Simulation summary

At the DFT-PBEsol level, Ga2CS (I-42d) shows an effective mass of electrons of 0.35 m_e.
According to HSE12, monoclinic Pd2PtHg2O8 (#12) has a theoretical lowest direct band-gap energy E_dir of 2.824 eV and a median of the optical transition energies of 5.763 eV.
At the B3LYP level, orthorhombic CaGa2Se2Te2 (#66) shows a theoretical band gap Eg of 2.11 eV.
According to DFT-HSE06, tetragonal K2MgBr2Cl2 (#139) has a formation enthalpy of -1.96 eV per atom.
According to DFT-PBEsol, orthorhombic Cr4Cu2CN (#25) (uniaxially strained by +0.75% along [001]) (remark: doubtful) has a magnetic moment per atom of 0.01 μB per atom.
At the MACE-MPA-0 (machine-learned potential) level, orthorhombic MoIrCo5Al (#38) (biaxially strained by -1.5% in the (100) plane) shows a cell volume per atom of 11.8 Å^3/atom.
At the DFT-r2SCAN level, PtLi7 (Fm-3m) (+3% biaxial strain in the (001) plane, other dimensions held) (remark: doubtful) shows an average in-plane stress (σxx + σyy)/2 (tensile > 0) of 1.963 GPa.
At the HSE06+D3 level, monoclinic C4H8N2S2 (#15) (at a pressure of 2 GPa) shows an effective mass of electrons of 1.18 m_e.
At the HSE06+D3(BJ) level, hexagonal WTa3Se8 (#187) shows a theoretical band gap Eg of 0.00 eV.
At the DFT-r2SCAN level, Sr3Ru2O7 (I4/mmm) (+1.8% shear strain between [110] and [001]) shows an electronic DOS in a window of about ±0.4 eV centered on the Fermi energy of 0.258 states/eV per atom, a near-EF spin polarization of -82.54 %, a highest spin magnetic moment among all atomic sites of 1.252 Bohr magnetons, an energy relative to the unstrained structure of 0.890 meV/atom and a shearing stress (τ) of 1.206 GPa.
At the DFT-HSE06 level, Cd5ZnSSe5 (P3m1) (-2% biaxial strain in the (0001) plane) shows a cell volume per atom of 26.8 Å^3/atom.
At the DFT-r2SCAN level, tetragonal Pb3Sc2O6 (#139) shows a theoretical band gap Eg of 1.65 eV.
At the HSEsol level, orthorhombic InGa4AlAs6 (#25) shows a photon energy at which the absorption coefficient reaches 10 μm⁻¹ of 2.398 eV, an optical reflectance for 589 nm light of 33.80 %, a refractive index n (λ = 589 nm) of 3.750, an extinction coefficient at 589 nm of 0.308, a refractive index n (λ = 193 nm) of 1.801 and an extinction coefficient at 193 nm of 2.781.
At the MS-PBEl level, cubic TiIrCoCu (#216) shows a magnetic moment per atom of 0.22 μB per atom.
According to PET-MAD-S 1.6 (machine-learned potential), tetragonal TaRh2Al (#123) (uniaxially strained by -1% along [110]) has a cell volume per atom of 14.5 Å^3/atom.
At the DFT-r2SCAN level, Lu2SiSe (R-3m) shows a Debye temperature (elastic) of 284.3 K.
At the DFT-HSE06 level, monoclinic Li3NpS4 (#15) (remark: doubtful: it includes the strain energy of another functional's geometry) shows a relative energy E_rel (reference: Fmmm ordering) of -1.216 meV/atom.
At the DFT-r2SCAN level, monoclinic GeCu2O4 (#15) (biaxially strained by -1.5% in the (110) plane) shows a magnetic moment per atom of 0.00 μB per atom.
According to SevenNet-0 (machine-learned potential), tetragonal Hf4FeGa (#124) has a single-crystal elastic constant C44 of 22.75 GPa, a VRH Poisson's ratio of 0.396, a polycrystalline P-wave velocity of 3.531 km s⁻¹, an aggregate shear-wave velocity VS of 1.467 km s⁻¹ and a Debye temperature (elastic) of 184.4 K.
According to DFT-PBEsol, tetragonal Hf5AlRh4 (#123) has a cell volume per atom of 17.1 Å^3/atom.
At the PET-MAD-S 1.6 (machine-learned potential) level, cubic Sr2Au6Sn (#225) shows a lowest zone-center optical phonon frequency (negative if imaginary) of 44.82 cm⁻¹.
At the DFT-PBEsol level, LiTmSe2 (R-3m) shows a theoretical band gap Eg of 0.00 eV.
At the MACE-MPA-0 (machine-learned potential) level, SrAg3Al2 (P6/mmm) shows a Hill-averaged shear modulus GH of 25.45 GPa, a Young's modulus E in the Hill approximation of 66.04 GPa, a single-crystal elastic constant C11 of 76.28 GPa, a single-crystal elastic constant C12 of 34.48 GPa, a single-crystal elastic constant C13 of 43.39 GPa and a single-crystal elastic constant C33 of 103.4 GPa.
At the DFT-PBEsol level, Anh-B (Mg14Si5O24) (biaxially strained by +2% in the (001) plane) (remark: without LO-TO splitting) shows a highest phonon wavenumber at q = 0 (without LO–TO splitting) of 990 cm⁻¹.
According to WC, AlB2-type TaB2 (-1.5% [0001] uniaxial strain, lateral dimensions fixed) has an electronic DOS in a window of about ±0.2 eV centered on the Fermi energy of 0.321 states/eV per atom and an average electron speed at the Fermi level of 8.961 10⁵ m/s.
At the HSE03 level, tetragonal La2Rh4FeP3 (#115) shows a theoretical band gap Eg of 0.00 eV.
According to DFT-PBEsol, Sr4In2Zn6Sn3Ge5 (Fmm2) has a formation enthalpy of -0.35 eV per atom.
According to DFT-PBEsol, orthorhombic Fe6Pt5Ni (#71) has a polycrystalline P-wave velocity of 5.055 km s⁻¹, an aggregate shear-wave velocity VS of 2.706 km s⁻¹ and a Debye temperature (elastic) of 382.6 K.
At the PET-OMat-S+D3(BJ) (machine-learned potential) level, C10H10Cl2CdN6O2 (P-1) (at 3 GPa) (remark: without LO-TO splitting) shows a highest phonon wavenumber at q = 0 (without LO–TO splitting) of 3377 cm⁻¹.
At the DFT-r2SCAN level, monoclinic Ca2Au2Ga3Al (#8) (at a pressure of 2 GPa) shows an electronic DOS in a window of about ±0.2 eV centered on the Fermi energy of 0.279 states/eV per atom.
At the DFT-PBEsol level, monoclinic In2Ga3P5 (#8) (uniaxially strained by -1.2% along [010]) shows a theoretical lowest direct band-gap energy E_dir of 1.080 eV. In the lab, Ga0.6In0.4P (alloy, F-43m) shows a band gap of 1.85 eV (approximate, 30-35 nm film made by In ion implantation into GaP(111) and annealing).
According to BEEF-vdW, monoclinic In2VF6 (#12) (spin-polarized, FM) has a highest spin magnetic moment among all atomic sites of 1.047 Bohr magnetons.